DFT results

| formula | symmetry | system | theory | result |
|---|---|---|---|---|
| Ta$_{3}$B$_{4}$ | Immm, orthorhombic | niobium dopant on a tantalum site (12-fold site), 1 in 15 | r2SCAN+D3(BJ) | ΔE$_{sub}$ -0.14 eV |
| Sr$_{3}$Sc$_{2}$Cu$_{2}$O$_{5}$Se$_{2}$ | I4/mmm, tetragonal | antimony dopant on a selenium site, 1 in 4 | r2SCAN | ΔE$_{sub}$ 1.94 eV |
| TaVGe | P4/nmm | - | PBEsol | average volume per atom 15.0 A^3/atom |
| CsRbAg$_{2}$S$_{6}$ | C2, monoclinic | - | r2SCAN | average volume per atom 28.0 A^3/atom |